Within optB88-vdW, rhombohedral Ti₂W₂C₃ [R-3m] is found to have a calculated band-gap energy of 0.0 eV. Within GW (G₀W₀@PBEsol), C4H4O2 [P21] (+2% biaxial strain in the (001) plane) is found to have a calculated band-gap energy of 6.8 eV.